near-interface C_O in an a-SiO2/a-InGaZnO4 stack, 2.5 Å into the amorphous InGaZnO4 from interface 2 by HISS (remark: one site in one model; a metastable level in HSE06; includes a wider rearrangement of the stack; an unsure charge correction; the same calculation in HSE06 missed its lab check) => transition level above valence band of amorphous InGaZnO4 (+5/+4) 1.08 eV